{"compound": "TlPb4Se5", "space_group": "I4/mmm", "method": "r2SCAN meta-GGA", "spin polarisation of the current, negative for the minority spin [%]": 0.00, "lowest plasma frequency of any direction [eV]": 1.19, "highest plasma frequency of any direction [eV]": 2.82, "resistivity times mean free path [10⁻¹⁶ Ω m²]": 54.8, "resistivity times mean free path, along the best axis [10⁻¹⁶ Ω m²]": 40.0, "resistivity times mean free path, along the worst axis [10⁻¹⁶ Ω m²]": 210.6}
{"compound": "MgHf3N4", "space_group": "I4/mmm", "method": "r2SCAN meta-GGA", "spin polarisation of the current, negative for the minority spin [%]": 0.00, "lowest plasma frequency of any direction [eV]": 4.54, "highest plasma frequency of any direction [eV]": 6.74, "resistivity times mean free path [10⁻¹⁶ Ω m²]": 12.5, "resistivity times mean free path, along the best axis [10⁻¹⁶ Ω m²]": 10.6, "resistivity times mean free path, along the worst axis [10⁻¹⁶ Ω m²]": 19.8}
{"compound": "Zr₄Ni₃Rh", "space_group": "Pmm2, no. 25", "method": "r2SCAN meta-GGA", "spin polarisation of the current, negative for the minority spin [%]": 0.00, "lowest plasma frequency of any direction [eV]": 3.04, "highest plasma frequency of any direction [eV]": 3.53, "resistivity times mean free path [10⁻¹⁶ Ω m²]": 15.7, "resistivity times mean free path, along the best axis [10⁻¹⁶ Ω m²]": 13.8, "resistivity times mean free path, along the worst axis [10⁻¹⁶ Ω m²]": 18.1}
{"compound": "Sc2GaC", "space_group": "P63/mmc", "method": "r2SCAN meta-GGA", "spin polarisation of the current, negative for the minority spin [%]": 0.00, "lowest plasma frequency of any direction [eV]": 0.67, "highest plasma frequency of any direction [eV]": 4.49, "resistivity times mean free path [10⁻¹⁶ Ω m²]": 21.7, "resistivity times mean free path, along the best axis [10⁻¹⁶ Ω m²]": 15.0, "resistivity times mean free path, along the worst axis [10⁻¹⁶ Ω m²]": 181.0}
{"compound": "Li₂Pt₂Sn", "space_group": "P-3m1, no. 164", "method": "r2SCAN+rVV10", "spin polarisation of the current, negative for the minority spin [%]": 0.00, "root-mean-square Fermi velocity [10⁵ m/s]": 8.81, "lowest plasma frequency of any direction [eV]": 2.92, "resistivity times mean free path [10⁻¹⁶ Ω m²]": 11.7, "resistivity times mean free path, along the best axis [10⁻¹⁶ Ω m²]": 8.6, "resistivity times mean free path, along the worst axis [10⁻¹⁶ Ω m²]": 38.4}
{"compound": "TaBe₃", "space_group": "R-3m, no. 166", "method": "r2SCAN meta-GGA", "spin polarisation of the current, negative for the minority spin [%]": 0.00, "lowest plasma frequency of any direction [eV]": 3.21, "highest plasma frequency of any direction [eV]": 3.74, "resistivity times mean free path [10⁻¹⁶ Ω m²]": 18.8, "resistivity times mean free path, along the best axis [10⁻¹⁶ Ω m²]": 17.5, "resistivity times mean free path, along the worst axis [10⁻¹⁶ Ω m²]": 22.1}
{"compound": "Na₂Ca₂Ta₃O₁₀", "space_group": "I4/mmm, no. 139", "method": "r2SCAN meta-GGA", "spin polarisation of the current, negative for the minority spin [%]": 0.00, "lowest plasma frequency of any direction [eV]": 0.05, "highest plasma frequency of any direction [eV]": 3.11, "resistivity times mean free path [10⁻¹⁶ Ω m²]": 50.0, "resistivity times mean free path, along the best axis [10⁻¹⁶ Ω m²]": 33.4, "root-mean-square Fermi velocity [10⁵ m/s]": 6.37}
{"compound": "BaPt₂Al", "space_group": "Pnma, no. 62", "method": "r2SCAN meta-GGA", "spin polarisation of the current, negative for the minority spin [%]": 0.00, "lowest plasma frequency of any direction [eV]": 3.13, "highest plasma frequency of any direction [eV]": 4.83, "resistivity times mean free path [10⁻¹⁶ Ω m²]": 21.0, "resistivity times mean free path, along the best axis [10⁻¹⁶ Ω m²]": 13.0, "resistivity times mean free path, along the worst axis [10⁻¹⁶ Ω m²]": 30.6}
{"compound": "Ni3InSn2", "space_group": "P6/mmm", "method": "r2SCAN meta-GGA", "spin polarisation of the current, negative for the minority spin [%]": 0.00, "lowest plasma frequency of any direction [eV]": 3.07, "highest plasma frequency of any direction [eV]": 6.38, "resistivity times mean free path [10⁻¹⁶ Ω m²]": 16.8, "resistivity times mean free path, along the best axis [10⁻¹⁶ Ω m²]": 9.6, "resistivity times mean free path, along the worst axis [10⁻¹⁶ Ω m²]": 26.7}
{"compound": "Ni3PdSi4", "space_group": "P21/m", "method": "r2SCAN meta-GGA", "spin polarisation of the current, negative for the minority spin [%]": 0.00, "lowest plasma frequency of any direction [eV]": 4.37, "highest plasma frequency of any direction [eV]": 5.43, "resistivity times mean free path [10⁻¹⁶ Ω m²]": 13.7, "resistivity times mean free path, along the best axis [10⁻¹⁶ Ω m²]": 11.0, "resistivity times mean free path, along the worst axis [10⁻¹⁶ Ω m²]": 18.1}
{"compound": "Sc₂HfN", "space_group": "P6₃/mmc, no. 194", "method": "r2SCAN meta-GGA", "spin polarisation of the current, negative for the minority spin [%]": 0.00, "lowest plasma frequency of any direction [eV]": 1.75, "highest plasma frequency of any direction [eV]": 2.33, "resistivity times mean free path [10⁻¹⁶ Ω m²]": 22.3, "resistivity times mean free path, along the best axis [10⁻¹⁶ Ω m²]": 20.2, "resistivity times mean free path, along the worst axis [10⁻¹⁶ Ω m²]": 28.0}
{"compound": "WRh", "space_group": "Pmma, no. 51", "method": "r2SCAN meta-GGA", "spin polarisation of the current, negative for the minority spin [%]": 0.00, "lowest plasma frequency of any direction [eV]": 6.28, "highest plasma frequency of any direction [eV]": 7.40, "resistivity times mean free path [10⁻¹⁶ Ω m²]": 6.9, "resistivity times mean free path, along the best axis [10⁻¹⁶ Ω m²]": 5.8, "resistivity times mean free path, along the worst axis [10⁻¹⁶ Ω m²]": 8.1}
{"compound": "ThHfN₂", "space_group": "R-3m, no. 166", "method": "r2SCAN meta-GGA", "spin polarisation of the current, negative for the minority spin [%]": 0.00, "lowest plasma frequency of any direction [eV]": 4.09, "highest plasma frequency of any direction [eV]": 5.05, "resistivity times mean free path [10⁻¹⁶ Ω m²]": 16.3, "resistivity times mean free path, along the best axis [10⁻¹⁶ Ω m²]": 14.9, "resistivity times mean free path, along the worst axis [10⁻¹⁶ Ω m²]": 20.3}
{"compound": "Ba₅GeBr₄", "space_group": "I4/m, no. 87", "method": "r2SCAN meta-GGA", "spin polarisation of the current, negative for the minority spin [%]": 0.00, "lowest plasma frequency of any direction [eV]": 2.73, "highest plasma frequency of any direction [eV]": 3.26, "resistivity times mean free path [10⁻¹⁶ Ω m²]": 31.6, "resistivity times mean free path, along the best axis [10⁻¹⁶ Ω m²]": 25.6, "resistivity times mean free path, along the worst axis [10⁻¹⁶ Ω m²]": 35.9}
{"compound": "MoRu2", "space_group": "C2/m", "method": "r2SCAN meta-GGA", "spin polarisation of the current, negative for the minority spin [%]": 0.00, "lowest plasma frequency of any direction [eV]": 4.98, "highest plasma frequency of any direction [eV]": 6.33, "resistivity times mean free path [10⁻¹⁶ Ω m²]": 8.1, "resistivity times mean free path, along the best axis [10⁻¹⁶ Ω m²]": 6.4, "resistivity times mean free path, along the worst axis [10⁻¹⁶ Ω m²]": 10.3}
{"compound": "Ca₃YTi₄O₁₂", "space_group": "Pm, no. 6", "method": "r2SCAN+rVV10", "spin polarisation of the current, negative for the minority spin [%]": 87, "root-mean-square Fermi velocity [10⁵ m/s]": 2.91, "lowest plasma frequency of any direction [eV]": 1.93, "resistivity times mean free path [10⁻¹⁶ Ω m²]": 36.1, "resistivity times mean free path, along the best axis [10⁻¹⁶ Ω m²]": 34.5, "resistivity times mean free path, along the worst axis [10⁻¹⁶ Ω m²]": 39.6}
{"compound": "CrB-type tantalum monoboride", "method": "r2SCAN meta-GGA", "spin polarisation of the current, negative for the minority spin [%]": 0.00, "lowest plasma frequency of any direction [eV]": 4.40, "highest plasma frequency of any direction [eV]": 5.48, "resistivity times mean free path [10⁻¹⁶ Ω m²]": 14.6, "resistivity times mean free path, along the best axis [10⁻¹⁶ Ω m²]": 12.9, "resistivity times mean free path, along the worst axis [10⁻¹⁶ Ω m²]": 19.3}
{"compound": "Sc₂NiGe", "space_group": "P2₁/m, no. 11", "method": "r2SCAN meta-GGA", "spin polarisation of the current, negative for the minority spin [%]": 0.00, "lowest plasma frequency of any direction [eV]": 0.83, "highest plasma frequency of any direction [eV]": 2.77, "resistivity times mean free path [10⁻¹⁶ Ω m²]": 60.5, "resistivity times mean free path, along the best axis [10⁻¹⁶ Ω m²]": 30.6, "resistivity times mean free path, along the worst axis [10⁻¹⁶ Ω m²]": 205.3}
{"compound": "Zr₅Si₂Sb₂", "space_group": "Cmce, no. 64", "method": "r2SCAN meta-GGA", "spin polarisation of the current, negative for the minority spin [%]": 0.00, "lowest plasma frequency of any direction [eV]": 1.75, "highest plasma frequency of any direction [eV]": 2.11, "resistivity times mean free path [10⁻¹⁶ Ω m²]": 36.2, "resistivity times mean free path, along the best axis [10⁻¹⁶ Ω m²]": 31.3, "resistivity times mean free path, along the worst axis [10⁻¹⁶ Ω m²]": 48.8}
{"compound": "Ca2AlGe", "space_group": "Amm2", "method": "r2SCAN meta-GGA", "spin polarisation of the current, negative for the minority spin [%]": 0.00, "lowest plasma frequency of any direction [eV]": 1.35, "highest plasma frequency of any direction [eV]": 3.89, "resistivity times mean free path [10⁻¹⁶ Ω m²]": 38.0, "resistivity times mean free path, along the best axis [10⁻¹⁶ Ω m²]": 17.3, "resistivity times mean free path, along the worst axis [10⁻¹⁶ Ω m²]": 100.3}
{"compound": "NaSn₂P₂", "space_group": "R-3m, no. 166", "method": "r2SCAN+rVV10", "spin polarisation of the current, negative for the minority spin [%]": 0.00, "root-mean-square Fermi velocity [10⁵ m/s]": 4.78, "lowest plasma frequency of any direction [eV]": 1.71, "resistivity times mean free path [10⁻¹⁶ Ω m²]": 36.6, "resistivity times mean free path, along the best axis [10⁻¹⁶ Ω m²]": 29.5, "resistivity times mean free path, along the worst axis [10⁻¹⁶ Ω m²]": 70.8}
{"compound": "NaAg₈Al₄", "space_group": "I4/mmm, no. 139", "method": "r2SCAN meta-GGA", "spin polarisation of the current, negative for the minority spin [%]": 0.00, "lowest plasma frequency of any direction [eV]": 4.73, "highest plasma frequency of any direction [eV]": 5.35, "resistivity times mean free path [10⁻¹⁶ Ω m²]": 17.7, "resistivity times mean free path, along the best axis [10⁻¹⁶ Ω m²]": 16.6, "resistivity times mean free path, along the worst axis [10⁻¹⁶ Ω m²]": 20.1}
{"compound": "SrHf3N4", "space_group": "P63/mmc", "method": "r2SCAN meta-GGA", "spin polarisation of the current, negative for the minority spin [%]": 0.00, "lowest plasma frequency of any direction [eV]": 3.98, "highest plasma frequency of any direction [eV]": 4.90, "resistivity times mean free path [10⁻¹⁶ Ω m²]": 17.1, "resistivity times mean free path, along the best axis [10⁻¹⁶ Ω m²]": 14.9, "resistivity times mean free path, along the worst axis [10⁻¹⁶ Ω m²]": 24.5}
{"compound": "Li₂CuIn", "space_group": "F-43m, no. 216", "method": "r2SCAN meta-GGA", "spin polarisation of the current, negative for the minority spin [%]": 0.00, "lowest plasma frequency of any direction [eV]": 7.73, "highest plasma frequency of any direction [eV]": 7.73, "resistivity times mean free path [10⁻¹⁶ Ω m²]": 9.0, "resistivity times mean free path, along the best axis [10⁻¹⁶ Ω m²]": 9.0, "resistivity times mean free path, along the worst axis [10⁻¹⁶ Ω m²]": 9.0}
{"compound": "Ni₆GaAs", "space_group": "P4/mmm, no. 123", "method": "r2SCAN meta-GGA", "spin polarisation of the current, negative for the minority spin [%]": 8, "lowest plasma frequency of any direction [eV]": 1.96, "highest plasma frequency of any direction [eV]": 2.22, "resistivity times mean free path [10⁻¹⁶ Ω m²]": 22.5, "resistivity times mean free path, along the best axis [10⁻¹⁶ Ω m²]": 21.0, "resistivity times mean free path, along the worst axis [10⁻¹⁶ Ω m²]": 26.1}
{"compound": "Sr3Si4", "space_group": "C2/c", "method": "r2SCAN meta-GGA", "spin polarisation of the current, negative for the minority spin [%]": 0.00, "lowest plasma frequency of any direction [eV]": 1.65, "highest plasma frequency of any direction [eV]": 3.17, "resistivity times mean free path [10⁻¹⁶ Ω m²]": 33.6, "resistivity times mean free path, along the best axis [10⁻¹⁶ Ω m²]": 20.5, "resistivity times mean free path, along the worst axis [10⁻¹⁶ Ω m²]": 58.5}
{"compound": "La₅Sb₄Te", "space_group": "Immm, no. 71", "method": "r2SCAN+rVV10", "spin polarisation of the current, negative for the minority spin [%]": 0.00, "root-mean-square Fermi velocity [10⁵ m/s]": 6.15, "lowest plasma frequency of any direction [eV]": 2.52, "resistivity times mean free path [10⁻¹⁶ Ω m²]": 42.5, "resistivity times mean free path, along the best axis [10⁻¹⁶ Ω m²]": 37.4, "resistivity times mean free path, along the worst axis [10⁻¹⁶ Ω m²]": 48.9}
{"compound": "MgPd₂", "space_group": "Pnma, no. 62", "method": "r2SCAN+rVV10", "spin polarisation of the current, negative for the minority spin [%]": 0.00, "root-mean-square Fermi velocity [10⁵ m/s]": 7.90, "lowest plasma frequency of any direction [eV]": 3.73, "resistivity times mean free path [10⁻¹⁶ Ω m²]": 18.3, "resistivity times mean free path, along the best axis [10⁻¹⁶ Ω m²]": 14.7, "resistivity times mean free path, along the worst axis [10⁻¹⁶ Ω m²]": 29.6}
{"compound": "Nb₂B₃", "space_group": "Cmcm, no. 63", "method": "r2SCAN meta-GGA", "spin polarisation of the current, negative for the minority spin [%]": 0.00, "lowest plasma frequency of any direction [eV]": 4.71, "highest plasma frequency of any direction [eV]": 6.29, "resistivity times mean free path [10⁻¹⁶ Ω m²]": 11.1, "resistivity times mean free path, along the best axis [10⁻¹⁶ Ω m²]": 8.8, "resistivity times mean free path, along the worst axis [10⁻¹⁶ Ω m²]": 14.8}
{"compound": "B1 zirconium mononitride", "method": "r2SCAN meta-GGA", "spin polarisation of the current, negative for the minority spin [%]": 0.00, "lowest plasma frequency of any direction [eV]": 8.93, "highest plasma frequency of any direction [eV]": 8.93, "resistivity times mean free path [10⁻¹⁶ Ω m²]": 6.7, "resistivity times mean free path, along the best axis [10⁻¹⁶ Ω m²]": 6.7, "resistivity times mean free path, along the worst axis [10⁻¹⁶ Ω m²]": 6.7}
{"compound": "ScGeTe₃", "space_group": "P2₁/m, no. 11", "method": "r2SCAN+rVV10", "spin polarisation of the current, negative for the minority spin [%]": 0.00, "root-mean-square Fermi velocity [10⁵ m/s]": 4.05, "lowest plasma frequency of any direction [eV]": 1.05, "resistivity times mean free path [10⁻¹⁶ Ω m²]": 41.2, "resistivity times mean free path, along the best axis [10⁻¹⁶ Ω m²]": 19.4, "resistivity times mean free path, along the worst axis [10⁻¹⁶ Ω m²]": 147.6}
{"compound": "Y₂OsC₂", "space_group": "Pnma, no. 62", "method": "r2SCAN meta-GGA", "spin polarisation of the current, negative for the minority spin [%]": 0.00, "lowest plasma frequency of any direction [eV]": 2.33, "highest plasma frequency of any direction [eV]": 2.37, "resistivity times mean free path [10⁻¹⁶ Ω m²]": 27.2, "resistivity times mean free path, along the best axis [10⁻¹⁶ Ω m²]": 25.1, "resistivity times mean free path, along the worst axis [10⁻¹⁶ Ω m²]": 30.2}